First-principles data

Formula	Case	Functional	Remark	Change in adsorption energy relative to the clean surface (positive = weaker binding) [eV]
Ir(MeCp)(cod) adsorbed on Ir(211) precovered with 7.7 NH per nm²	1.82 nm² cell, cod: 1,5-cyclooctadiene	rev-vdW-DF2	this method missed its lab check on clean surfaces; an adsorbate's ring lies on the surface, and has nearly left its metal; it binds differently on the clean surface	3.36
NO_ad on the ruthenium (0001) facet already bearing Cp ligands at a surface density of 1.9 nm⁻²	surface cell area 1.59 nm²	r2SCAN+rVV10//rev-vdW-DF2	the same calculation in rev-vdW-DF2 missed its lab check on clean surfaces; the clean surface's cell may differ in width	-0.14
H₂O adsorbed on Mo(110) already carrying 1.7 C₆H₆ adsorbates per square nanometre	surface cell area 1.75 nm²	r2SCAN+rVV10//rev-vdW-DF2	the same calculation in rev-vdW-DF2 missed its lab check on clean surfaces; the clean surface's cell may differ in width	0.07